Computed values

Zr₂Ir₂CoNiAl₂ (P4̄m2), Cu substitutional on Ni, 1 of 4 replaced
functional: DFT-PBEsol
remark: doubtful
net magnetic moment of the simulation cell (spin only): 4.597 μB

ordered Ga₀.₂Al₀.₈N (Immm)
functional: DFT-r2SCAN
average volume per atom: 8.5 Å³ per atom